DFT results

cyclic C(CHC)CH(O)CHCCCH adsorbed on the Ru(10-11) surface by r2SCAN+rVV10//rev-vdW-DF2 (remark: the same calculation in rev-vdW-DF2 missed its lab check) -> formation energy relative to CH4(g), H2O(g) and H2(g) 8.47 eV
CHCHO adsorbate on Mo(111) by rev-vdW-DF2 (remark: this method missed its lab check) -> formation energy relative to CH4(g), H2O(g) and H2(g) 0.95 eV
CH3NC(CH3)NCHO adsorbed on Cu(111) by rev-vdW-DF2 (remark: this method missed its lab check) -> formation energy (gas-phase reference states: CH4, NH3, H2O, H2) 4.40 eV
CH3NCH* on Si-terminated CoSi2(111) precovered with 13.5 Si*/nm², supercell area of 1.12 nm² by RPBE//rev-vdW-DF2 (remark: the same calculation in rev-vdW-DF2 missed its lab check on clean surfaces; the surface itself rearranges) -> formation energy relative to CH4(g), NH3(g) and H2(g) 3.08 eV, adsorption energy difference from the bare surface (positive if weaker) 0.27 eV